Computed values

Formula & Symmetry & System & Method & Remark & Result \\
\hline
AlSr$_{2}$O$_{4}$ & I4/mmm & (1 0 0) facet, 9.4 Å thin film & SG4 & - & D(E) averaged from about 0.2 eV below to about 0.2 eV above E$_{F}$ 0.942 states/eV per atom \\
AlCr$_{5}$ & P4/mmm & (1 1 0) facet, 4.1 Å thin film & r2SCAN & doubtful & D(E) averaged from about 0.2 eV below to about 0.2 eV above E$_{F}$ 0.506 states/eV per atom; DOS spin polarization near E$_{F}$ 8.36 %; maximum spin magnetic moment on a single atom 3.490 Bohr magnetons \\
CuRh$_{5}$ & P4/mmm & - & HSE06 & - & D(E) averaged from about 0.2 eV below to about 0.2 eV above E$_{F}$ 0.879 states/eV per atom \\
Al$_{2}$BaGe$_{2}$ & I4/mmm & - & EV93 & - & D(E) averaged from about 0.2 eV below to about 0.2 eV above E$_{F}$ 0.215 states/eV per atom \\
SnIn$_{4}$ & P4/nbm & (1 0 1) facet, 9.2 Å thin film & HSE06 & - & D(E) averaged from about 0.2 eV below to about 0.2 eV above E$_{F}$ 0.344 states/eV per atom \\
NiScP & Pnma & (0 0 1) facet, 14.0 Å thin film & r2SCAN & - & D(E) averaged from about 0.2 eV below to about 0.2 eV above E$_{F}$ 0.453 states/eV per atom \\
Co$_{2}$NiGe$_{2}$ & P$\bar{6}$m2 & (11$\bar{2}$0) facet, 7.7 Å thin film & r2SCAN & not the ground state & D(E) averaged from about 0.2 eV below to about 0.2 eV above E$_{F}$ 0.593 states/eV per atom; DOS spin polarization near E$_{F}$ -20.41 %; maximum spin magnetic moment on a single atom 1.644 Bohr magnetons \\
InCuAg$_{2}$Se$_{4}$ & I$\bar{4}$2m & (1 0 0) facet, 7.1 Å thin film & r2SCAN+SOC & - & D(E) averaged from about 0.2 eV below to about 0.2 eV above E$_{F}$ 0.387 states/eV per atom \\
Sc$_{6}$O$_{5}$ & C2/m & (0 1 0) facet, 14.1 Å thin film & mTASK & - & D(E) averaged from about 0.2 eV below to about 0.2 eV above E$_{F}$ 0.462 states/eV per atom \\
Ag$_{6}$LaSr$_{2}$ & P6/mmm & (10$\bar{1}$0) facet, 7.1 Å thin film & PBEsol & doubtful & D(E) averaged from about 0.2 eV below to about 0.2 eV above E$_{F}$ 0.600 states/eV per atom \\
Ti2Mo2Ru & I4/mmm & (110) surface, 4.4 Å film & WC & - & D(E) averaged from about 0.2 eV below to about 0.2 eV above E$_{F}$ 1.171 states/eV per atom \\
GdFe2B2 & I4/mmm & - & r2SCAN & - & D(E) averaged from about 0.2 eV below to about 0.2 eV above E$_{F}$ 0.522 states/eV per atom; DOS spin polarization near E$_{F}$ -39.07 %; maximum spin magnetic moment on a single atom 7.122 Bohr magnetons \\